Computed values

Calculations on CaYGa2 [Amm2] with r2SCAN yield a reflectivity for light of wavelength 450 nm of 46 %, a reflectivity for light of wavelength 550 nm of 48 %, a reflectivity for light of wavelength 633 nm of 47 % and a reflectivity for light of wavelength 650 nm of 46 %.
Calculations on Li3Nd2(BO3)3 [P21/c] with r2SCAN shifted to the HSE06 gap (remark: 4f levels left out) yield a photon energy at which the direct absorption coefficient reaches 1 μm⁻¹ of 6.58 eV, a theoretical blueshift of the absorption onset from the bandgap of 0.11 eV, a photon energy at which the direct absorption coefficient reaches 10 μm⁻¹ of 7.54 eV, an absorption coefficient at 589 nm from direct transitions of 0.00 per μm and an ideal PCE at 0.5 μm absorber thickness (direct transitions only) of 0.0 %.
With r2SCAN, we obtain for HfSnSb [P4/nmm] an occupied Sb 5s band centre relative to E_F of -9.19 eV, a Sb 5p electron count per atom (filled states) of 3.5 and an occupied Sb 5p band centre relative to E_F of -2.60 eV.
Calculations on La3MnWO6S3 [P63/m] with r2SCAN yield a theoretical direct band gap of 0.42 eV and a theoretical band-gap energy (incl. SOC) of 0.40 eV.